Simulation summary

Compound	Space group	Case	Method	Remark	Result
α-Al2O3	-	nearest-neighbor Cl_O–Ga_Al pair, lowest-energy configuration for each charge state	DD-r²SCAN	not checked against measurements	charge-state +2 relaxation volume, Fermi level pinned to the valence band edge 16.6 Å^3; relaxation volume in charge state +2 with the Fermi level at the conduction band minimum 32.7 Å^3
monoclinic HfO2	P21/c	C on O's site next to Lu on Hf's site, in its lowest form at each charge	DD-r²SCAN	not checked against measurements	charge-state +3 relaxation volume, Fermi level pinned to the valence band edge 7.7 Å^3; relaxation volume in charge state +3 with the Fermi level at the conduction band minimum 11.4 Å^3; change in formation energy per unit tensile biaxial strain in the (001) plane for charge state +3 with the Fermi level at the valence band maximum -164 meV/%; dE_f/dε (uniaxial stress ∥ [100], tensile ε > 0, q = +3, EF = E_VBM) 19 meV/%
alpha-quartz GeO2	P3121	nearest-neighbor Al_Ge–P_Ge pair, lowest-energy configuration for each charge state	DFT-r2SCAN	not checked against measurements	relaxation volume ΔV_rel of the 0 charge state -4.5 Å^3; dE_f/dε for biaxial strain in the (001) plane, tension positive, q = 0 4 meV/%; strain derivative of the defect formation energy for uniaxial stress along [100] (tensile strain positive), charge state 0, minimum over defect orientations -15 meV/%; strain derivative of the defect formation energy for uniaxial stress along [100] (tensile strain positive), charge state 0, maximum over defect orientations 18 meV/%
GaN	-	nearest-neighbor Li_Ga–S_N pair, lowest-energy configuration for each charge state	HSEsol	not checked against measurements	relaxation volume ΔV_rel of the 0 charge state 11.2 Å^3; dE_f/dε for biaxial strain in the (001) plane, tension positive, q = 0 -255 meV/%; strain derivative of the defect formation energy for uniaxial stress along [100] (tensile strain positive), charge state 0, minimum over defect orientations -99 meV/%; strain derivative of the defect formation energy for uniaxial stress along [100] (tensile strain positive), charge state 0, maximum over defect orientations -79 meV/%
cubic Y2O3	-	nearest-neighbor Al_Y–Zr_Y pair, lowest-energy configuration for each charge state	DD-r²SCAN	not checked against measurements	relaxation volume ΔV_rel of the 0 charge state -13.8 Å^3
cubic Sc2O3	-	nearest-neighbor Al_Sc–Zr_Sc pair, lowest-energy configuration for each charge state	DFT-r2SCAN	not checked against measurements	relaxation volume ΔV_rel of the 0 charge state -5.0 Å^3
PdSi	Pnma	O_i	DFT-r2SCAN	another form may be the real one	point-defect relaxation volume from a 192-site supercell calculation 12.8 Å^3
Si	-	nearest-neighbor Al_Si–Cr_i pair, lowest-energy configuration for each charge state	DFT-r2SCAN	-	relaxation volume ΔV_rel of the 0 charge state 11.4 Å^3; dE_f/dε for biaxial strain in the (001) plane, tension positive, q = 0 -88 meV/%; strain derivative of the defect formation energy for uniaxial stress along [110] (tensile strain positive), charge state 0, minimum over defect orientations -48 meV/%; strain derivative of the defect formation energy for uniaxial stress along [110] (tensile strain positive), charge state 0, maximum over defect orientations -34 meV/%
baddeleyite (ZrO2)	-	nearest-neighbor Ge_Zr–Si_Zr pair, lowest-energy configuration for each charge state	DD-r²SCAN	not checked against measurements	relaxation volume ΔV_rel of the 0 charge state -1.0 Å^3; dE_f/dε for biaxial strain in the (001) plane, tension positive, q = 0 254 meV/%; formation energy change per unit tensile strain under [100] uniaxial stress, defect charge 0 -22 meV/%
4H-SiC	P63mc	O on C's site next to Ti on Si's site, in its lowest form at each charge	DD-r²SCAN	not checked against measurements	charge-state +1 relaxation volume, Fermi level pinned to the valence band edge 3.9 Å^3; relaxation volume in charge state +1 with the Fermi level at the conduction band minimum 4.3 Å^3; change in formation energy per unit tensile biaxial strain in the (001) plane for charge state +1 with the Fermi level at the valence band maximum -217 meV/%; strain derivative of the defect formation energy for uniaxial stress along [100] (tensile strain positive), charge state +1, EF at the VBM, minimum over defect orientations -100 meV/%; max ∂E_form/∂ε for [100] uniaxial stress, tension positive, maximum taken over orientations, charge state q = +1, εF = VBM -60 meV/%
RuSi	Pm-3m	silicon vacancy migration, diffusion of a constituent element	DFT-r2SCAN	-	relaxation volume in the lowest-energy state -6.2 Å^3; transition-state relaxation volume 0.5 Å^3
HfSiO4	I41/amd	B on Si's site next to N on O's site, in its lowest form at each charge	DFT-HSE06	not checked against measurements	charge-state -1 relaxation volume, Fermi level pinned to the valence band edge -4.0 Å^3; relaxation volume in charge state -1 with the Fermi level at the conduction band minimum -8.0 Å^3
β-Ga2O3	-	nearest-neighbor Be_Ga–Mg_Ga pair, lowest-energy configuration for each charge state	DD-r²SCAN	not checked against measurements	relaxation volume ΔV_rel of the 0 charge state 0.1 Å^3; dE_f/dε for biaxial strain in the (001) plane, tension positive, q = 0 -11 meV/%; formation energy change per unit tensile strain under [100] uniaxial stress, defect charge 0 19 meV/%
α-quartz SiO2	-	nearest-neighbor Zr_Si–Va_Si pair, lowest-energy configuration for each charge state	DD-r²SCAN	depends on the cell's size; not checked against measurements	charge-state -1 relaxation volume, Fermi level pinned to the valence band edge 8.7 Å^3; relaxation volume in charge state -1 with the Fermi level at the conduction band minimum -12.0 Å^3
ZrHfO4	Pc	nearest-neighbor N_O–Ti_Hf pair, ordered alloy, lowest-energy configuration for each charge state	DFT-r2SCAN	not checked against measurements	charge-state -1 relaxation volume, Fermi level pinned to the valence band edge -1.1 Å^3; relaxation volume in charge state -1 with the Fermi level at the conduction band minimum -3.2 Å^3; change in formation energy per unit tensile biaxial strain in the (001) plane for charge state -1 with the Fermi level at the valence band maximum 39 meV/%; dE_f/dε (uniaxial stress ∥ [100], tensile ε > 0, q = -1, EF = E_VBM) 23 meV/%
CaF2	Fm-3m	interstitial Pt, in the lowest form on its migration path	DFT-r2SCAN	a rival form or path lies close; not checked against measurements	relaxation volume ΔV_rel of the 0 charge state 31.2 Å^3
Ge	-	nearest-neighbor Ga_Ge–N_Ge pair, lowest-energy configuration for each charge state	DFT-r2SCAN	-	charge-state -2 relaxation volume, Fermi level pinned to the valence band edge -16.8 Å^3; relaxation volume in charge state -2 with the Fermi level at the conduction band minimum -31.7 Å^3; biaxial strain coefficient of the defect formation energy ((001) plane, tensile positive), lowest value over all orientations, charge state -2, Fermi energy at the valence-band edge 87 meV/%; max. slope of formation energy vs. (001) biaxial tensile strain across orientational variants of the defect, q = -2, EF = VBM 120 meV/%; strain derivative of the defect formation energy for uniaxial stress along [110] (tensile strain positive), charge state -2, EF at the VBM, minimum over defect orientations -22 meV/%; max ∂E_form/∂ε for [110] uniaxial stress, tension positive, maximum taken over orientations, charge state q = -2, εF = VBM 117 meV/%
wurtzite BeO	-	S_i, minimum-energy geometry along the jump path	DFT-r2SCAN	not checked against measurements	charge-state -2 relaxation volume, Fermi level pinned to the valence band edge 31.8 Å^3; relaxation volume in charge state -2 with the Fermi level at the conduction band minimum 16.0 Å^3
zinc-blende InP	F-43m	Se on P's site, in its lowest form at each charge	DFT-HSE06	-	charge-state +1 relaxation volume, Fermi level pinned to the valence band edge 8.7 Å^3; relaxation volume in charge state +1 with the Fermi level at the conduction band minimum 22.9 Å^3; change in formation energy per unit tensile biaxial strain in the (001) plane for charge state +1 with the Fermi level at the valence band maximum -35 meV/%; dE_f/dε (uniaxial stress ∥ [110], tensile ε > 0, q = +1, EF = E_VBM) -17 meV/%
face-centered cubic Co	-	Ge_Co	DFT-PBEsol	the same calculation in RPBE missed its lab check	relaxation volume ΔV_rel 1.8 Å^3; rate of change of formation energy with (111) in-plane biaxial tensile strain -38 meV/%; ∂E_form/∂ε for [100] uniaxial loading with free lateral relaxation, tensile strain positive -7 meV/%
BN	F-43m	S_i, minimum-energy geometry along the jump path	DFT-HSE06	a rival form or path lies close; not checked against measurements	charge-state +2 relaxation volume, Fermi level pinned to the valence band edge 19.7 Å^3; relaxation volume in charge state +2 with the Fermi level at the conduction band minimum 20.8 Å^3
rhombohedral AlLaO3	-	nearest-neighbor Mg_Al–Va_Al pair, lowest-energy configuration for each charge state	DFT-HSE06	rough, as the host's stress is far from linear; the pair may not be bound; not checked against measurements	charge-state -4 relaxation volume, Fermi level pinned to the valence band edge 18.3 Å^3; relaxation volume in charge state -4 with the Fermi level at the conduction band minimum 24.1 Å^3; change in formation energy per unit tensile biaxial strain in the (001) plane for charge state -4 with the Fermi level at the valence band maximum -337 meV/%; strain derivative of the defect formation energy for uniaxial stress along [100] (tensile strain positive), charge state -4, EF at the VBM, minimum over defect orientations -104 meV/%; max ∂E_form/∂ε for [100] uniaxial stress, tension positive, maximum taken over orientations, charge state q = -4, εF = VBM -59 meV/%